DFT results

formula, symmetry, case, theory, result
cubic Rb2AgCrF6, Fm-3m, -1% strain applied along the [110] axis, GGA-PBE, ρ 4.404 g/cc; mean nearest-neighbour distance 2.217 Å; shortest F–X distance (X in the first shell) 1.941 Å; distance from fluorine to the furthest atom in its first coordination sphere 1.942 Å; average strain perpendicular to the loading direction 0.361 %
monoclinic Cr2HfAlN4, P2/m, -, GGA-PBE, "ρ 7.891 g/cc; mean nearest-neighbour distance 2.101 Å; a-axis length 5.118 Å; b-axis lattice constant 3.041 Å; lattice parameter c 5.266 Å; ∠(a, c) of the conventional cell 110.2 degrees"
cubic Sr2TiSnO6, Fm-3m, "(110) biaxial strain, ε = -0.5%", GGA-PBE, ρ 5.623 g/cc; mean nearest-neighbour distance 2.144 Å; shortest O–X distance (X in the first shell) 1.956 Å; distance from oxygen to the furthest atom in its first coordination sphere 2.054 Å; ε_zz (z normal to the (110) plane) 0.343 %
cubic CoNi3Pt8, Pm-3m, -, GGA-PBEsol, ρ 16.17 g/cc; mean nearest-neighbour distance 2.464 Å; a-axis length 5.692 Å; average Pt-site bond length (4 nearest neighbors) 2.465 Å